Computed values

formula & symmetry & case & method & calculated band-gap energy [eV] \\
\hline
Cd4ZnS5 & I-4 & - & B1WC & 2.1 \\
NbMo2 & I4/mmm, no. 139 & (0 0 1) surface, 4.8 Å slab & DFT-PBEsol & 0.0 \\
ZrNiAl & P-62m, no. 189 & (10-10) surface, 5.9 Å slab & DFT-r2SCAN & 0.0 \\
ZrIn3 & I4/mmm, no. 139 & - & WC & 0.0 \\
AgCu2 & P3112, no. 151 & (0001) surface, 13.0 Å slab & AM05 & 0.0 \\
Ba2PtPd & P21/m & (100) surface, 11.4 Å film & DFT-HSE06 & 0.0 \\
Ti6CuAl2 & P-62m, no. 189 & - & BEEF-vdW & 0.0 \\
TaNi4Ga & C2/m, no. 12 & (0 1 0) surface, 3.9 Å slab & HSEsol & 0.0 \\
Ti2MoGe2Si4 & - & (001) film, about 13 Å thick (on the ordered crystal's own axes) & DFT-HSE06 & 0.0 \\
RbSbF3Br & P-1, no. 2 & (0 1 0) surface, 6.8 Å slab & DFT-HSE06 & 5.0 \\
LaTaO4 & Cmc21, no. 36 & - & DFT-PBEsol & 3.4 \\
KSn2Se4 & Cm, no. 8 & - & TASK & 2.2 \\